First-principles data

hydroxylated monoclinic ZrO2 (-111) facet with 4.5 μ-OH groups per nm², Cl atom (in Cl4Ta; bonded to Ta; accepting an H bond from O) of the adsorbed product of the step O-H* + TaCl5 → O-TaCl4* + HCl, surface concentration Γ = 0.75 nm⁻²
functional: r²SCAN+rVV10
remark: the product may have lower forms
bond distance R(Cl–Ta): 2.37 Å
H···A contact length of the accepted hydrogen bond (D = O): 2.14 Å
vertical position with respect to the top non-H surface atom prior to adsorption: 1.5 Å